Simulation summary

the aqueous cleavage of the Si-N bond of Si(NHSiH3)3-NH2 (a cluster model of silicon nitride) by OH⁻, 3 further explicit waters, etchant at 1 mol/L, associative path | ωB97M-V/C-PCM//B3LYP-D4 (remark: this method missed its lab check; the change with temperature is unreliable; ωB97M-V's Si-N barriers are far below those from measured etch rates) | lg(k/s⁻¹) per bond from Eyring theory at 80 °C and c(etchant) = 1 mol/L: 2.6
Si-O bond cleavage in Si(OH)3-OH by HF in aqueous solution, 1 further explicit water, etchant at 1 mol/L, associative path | DLPNO-CCSD(T)/CBS//B3LYP-D4 plus ωB97M-V/SMD solvation (remark: this method missed its lab check; the change with temperature is unreliable) | lg(k/s⁻¹) per bond from Eyring theory at 80 °C and c(etchant) = 1 mol/L: -1.3